DFT results

Task: estimate the ωB97X-D3(BJ) result for the product complex of the gas-phase ligand exchange VCl4 + Al(N(CH3)2)3 → V(N(CH3)2)Cl3 + Al(N(CH3)2)2Cl (doublet).
Answer: interatomic distance R(V-Cl) for the bond cleaved during the reaction 4.04 Å, V-Cl Mayer bond order (bond broken by the reaction) 0.00, interatomic distance R(Al-N) for the bond cleaved during the reaction 3.51 Å, Al-N Mayer bond order (bond broken by the reaction) 0.00, V-N internuclear distance for the bond formed in going from reactants to products 1.78 Å and Mayer bond order of the new V–N bond made by the reaction 1.33

Q: What does ωB97X-D3(BJ) give for the gas-phase transition state for the protolysis VOCl₃ + (CH₃)₂NNH₂ → VO(CH₃N(CH₃)NH)Cl₂ + HCl (singlet path)?
A: The length of the breaking V–Cl bond is 3.15 Å, the Mayer bond index of the breaking V···Cl bond is 0.18, the length of the breaking H–N bond is 1.15 Å, the Mayer bond index of the breaking H···N bond is 0.57, the forming V–N bond length is 1.99 Å and the Mayer bond order between the bond-forming V and N atoms is 1.17.

Q: What does ωB97X-D3(BJ) give for the gas-phase insertion VOCl3 + SiF2 → VO(SiClF2)Cl2 (remark: a species has a lower, rearranged form)?
A: The V–Cl distance in the product (broken bond) is 3.67 Å, the Mayer bond order (MBO) of the cleaved V–Cl bond in the product is 0.04, the distance between the newly bonded V and Si atoms in the product is 2.42 Å, the V–Si Mayer bond order in the product (new bond) is 0.88, the distance between the newly bonded Si and Cl atoms in the product is 2.02 Å and the Si–Cl Mayer bond order in the product (new bond) is 1.24.

Task: estimate the ωB97X-D3(BJ) result for the gas-phase abstraction VCl4 + CH3 → VCl3 + CH3Cl.
Answer: reacting V-Cl bond length in reactant 1 2.12 Å, Mayer's bond order for the reacting vanadium-chlorine bond in the first-listed reactant 1.20 and net charge on the V atom in reactant 1 by Hirshfeld partitioning 0.34 e